{"compound": "amorphous In-Zn oxide (In:Zn = 1:1)", "system": "O atom (neighbours Zn at 2.04 Å (which has 4 O), In at 2.07 Å (4 O), In at 2.19 Å (5 O); 2.4 Å from the defect) at an O vacancy holding one H (charge 0; as H on metal; the missing O was bonded to 3 In; nearest metals In at 2.0 Å, In at 2.3 Å, Zn at 2.8 Å, In at 2.8 Å and Zn at 3.2 Å)", "method": "LAK on r²SCAN geometries", "remark": "a learned potential made the glass; it may ionize in a larger cell; this form is never the stable one in HSE06", "s-like net spin within the atom's PAW radius [electrons]": 0.008, "p-orbital spin population in the atom's PAW sphere [electrons]": 0.107}